Simulation summary

formula, system, functional, remark, result
MgO (halite structure), "stress-free, space group Fm-3m", r2SCAN+rVV10, not checked against measurements, mean bond length of Mg 2.093 Å; shortest bond of Mg 2.093 Å; effective coordination number of Mg 6; largest displacement of Mg from its ideal site 0.00 Å; largest displacement of O from its ideal site 0.00 Å
180° domain wall on the (31-40) plane in wurtzite MgTe, "IDB* model, kink interval 3½ cells, step mechanism: kink motion", r2SCAN+rVV10, -, mean bond length of Mg (inside a domain) 2.789 Å; mean bond length of Mg (at the wall) 2.788 Å; mean bond length of Mg (at the moving wall's transition state) 2.784 Å
180° domain wall on the (31-40) plane in wurtzite MgSe, "IDB* model, kink interval 3½ cells, step mechanism: kink motion", r2SCAN+rVV10, -, mean bond length of Mg (inside a domain) 2.567 Å; mean bond length of Mg (at the wall) 2.565 Å; mean bond length of Mg (at the moving wall's transition state) 2.562 Å